Computed values

HfZrO4 (space group Cmmm), Rh on Zr's site by r²SCAN with HSE06 band edges (remark: such peaks were too low in GaN) → luminescence band maximum for radiative capture of an electron by the defect with charge 0 2.62 eV
ordered Mg₀.₅Zn₀.₅O (space group Pmc2₁), Mo-for-Mg substitution (Mo_Mg), alloy with ordered site occupancies by r²SCAN with HSE06 band edges (remark: an unsure finite-size correction; such peaks were too low in GaN) → luminescence band maximum for radiative capture of an electron by the defect with charge +3 1.59 eV
1T-hafnium disulfide (space group P3̄m1), Ru interstitial (Ruᵢ) by r²SCAN+rVV10 with HSE06 band edges (remark: a lower state may be missing; a charge may not be stable; such peaks were too low in GaN) → PL band maximum ħω_max for radiative capture of a VBM hole in charge state +1 1.16 eV
ordered Ga₀.₇₅Al₀.₂₅P (space group P4̄3m), Ta-for-Ga substitution (Ta_Ga), alloy with ordered site occupancies by r²SCAN with HSE06 band edges (remark: such peaks were too low in GaN) → luminescence band maximum for radiative capture of an electron by the defect with charge +1 1.16 eV
ordered Mg₀.₇₅Cd₀.₂₅Te (space group P4̄3m), Ni-for-Cd substitution (Ni_Cd), alloy with ordered site occupancies by r²SCAN+rVV10 with HSE06 band edges (remark: such peaks were too low in GaN; this method missed its lab check on levels) → PL band maximum ħω_max for radiative capture of a VBM hole in charge state -1 1.64 eV
ordered Mg₀.₁₂₅Zn₀.₈₇₅Se (space group F4̄3m), Cr interstitial (Crᵢ), alloy with ordered site occupancies by r²SCAN with HSE06 band edges (remark: a lower state may be missing; such peaks were too low in GaN) → luminescence band maximum for radiative capture of an electron by the defect with charge +2 1.18 eV
ferroelectric lithium tantalate (space group R3c), Ag interstitial (Agᵢ) by r²SCAN with HSE06 band edges (remark: a lower state may be missing; a charge may not be stable; the guest may have taken a host atom's site; such peaks were too low in GaN) → luminescence band maximum for radiative capture of an electron by the defect with charge +2 2.42 eV
ordered inverse spinel Zn2SnO4 (space group P4122, No. 91), Re-for-Sn substitution by r²SCAN with HSE06 band edges (remark: such peaks were too low in GaN) → PL band maximum ħω_max for radiative capture of a VBM hole in charge state +1 0.93 eV
Al4Sb3As (space group P-43m), Rh on Al's site, an ordered alloy by r²SCAN+rVV10 with HSE06 band edges (remark: a lower state may be missing; such peaks were too low in GaN) → luminescence band maximum for radiative capture of an electron by the defect with charge +1 0.83 eV
t-hafnium oxide, Ni-for-Hf substitution (Ni_Hf) by r²SCAN with HSE06 band edges (remark: such peaks were too low in GaN; this method missed its lab check on levels) → luminescence band maximum for radiative capture of an electron by the defect with charge -1 2.80 eV
ordered PbZr₀.₅Ti₀.₅O₃ (space group R3m), Re-for-Zr substitution (Re_Zr) by r²SCAN with HSE06 band edges (remark: a charge may not be stable; such peaks were too low in GaN) → luminescence band maximum for radiative capture of an electron by the defect with charge +3 1.25 eV
2H-molybdenum diselenide, Co interstitial (Coᵢ) by r²SCAN+rVV10 with HSE06 band edges (remark: a lower state may be missing; a charge may not be stable; such peaks were too low in GaN) → PL band maximum ħω_max for radiative capture of a VBM hole in charge state 0 0.58 eV
wurtzite CdS (space group P63mc), Rh on Cd's site by r²SCAN+rVV10 with HSE06 band edges (remark: such peaks were too low in GaN) → luminescence band maximum for radiative capture of an electron by the defect with charge +1 1.20 eV
antiferroelectric lead zirconate, Ag-for-Zr substitution (Ag_Zr) by r²SCAN with HSE06 band edges (remark: such peaks were too low in GaN) → luminescence band maximum for radiative capture of an electron by the defect with charge -2 1.39 eV
ordered Ga₀.₁₂₅Al₀.₈₇₅N (space group Cm), Sr-for-Ga substitution (Sr_Ga), alloy with ordered site occupancies by r²SCAN with HSE06 band edges + a polaron self-interaction correction (remark: such peaks were too low in GaN; this method missed its lab check on levels) → luminescence band maximum for radiative capture of an electron by the defect with charge 0 2.76 eV
ordered In₀.₂₅Al₀.₇₅As (space group P4̄3m), P interstitial (Pᵢ), alloy with ordered site occupancies by r²SCAN with HSE06 band edges (remark: a lower state may be missing; such peaks were too low in GaN) → PL band maximum ħω_max for radiative capture of a VBM hole in charge state -1 0.98 eV
Zn4SeS3 (space group P-43m), As on Zn's site, an ordered alloy by r²SCAN with HSE06 band edges (remark: such peaks were too low in GaN) → PL band maximum ħω_max for radiative capture of a VBM hole in charge state 0 1.13 eV
α-quartz germanium dioxide (space group P3₁21), Se-for-O substitution (Se_O) by r²SCAN with HSE06 band edges (remark: such peaks were too low in GaN) → luminescence band maximum for radiative capture of an electron by the defect with charge +1 2.46 eV
tetragonal barium titanate, Pt interstitial (Ptᵢ) by r²SCAN with HSE06 band edges (remark: the perfect host is probably unstable at 0 K; a lower state may be missing; a charge may not be stable; such peaks were too low in GaN) → luminescence band maximum for radiative capture of an electron by the defect with charge +3 1.77 eV
zinc blende aluminum phosphide, I-for-P substitution (I_P) by r²SCAN with HSE06 band edges (remark: a charge may not be stable; such peaks were too low in GaN) → PL band maximum ħω_max for radiative capture of a VBM hole in charge state +1 1.58 eV
alpha-molybdenum ditelluride, B-for-Mo substitution (B_Mo) by r²SCAN+rVV10 with HSE06 band edges (remark: such peaks were too low in GaN; this method missed its lab check on levels) → PL band maximum ħω_max for radiative capture of a VBM hole in charge state -1 0.53 eV
cadmoselite (cadmium selenide), Pd interstitial (Pdᵢ) by r²SCAN+rVV10 with HSE06 band edges (remark: a lower state may be missing; such peaks were too low in GaN) → luminescence band maximum for radiative capture of an electron by the defect with charge +1 0.76 eV
GeAsSe (space group Pnna), Bi-for-Se substitution (Bi_Se) by r²SCAN+rVV10 with HSE06 band edges (remark: such peaks were too low in GaN; this method missed its lab check on levels) → PL band maximum ħω_max for radiative capture of a VBM hole in charge state -1 1.34 eV
InAl3P4 (space group P-43m), Sr on Al's site, an ordered alloy by r²SCAN with HSE06 band edges (remark: such peaks were too low in GaN; this method missed its lab check on levels) → luminescence band maximum for radiative capture of an electron by the defect with charge 0 1.36 eV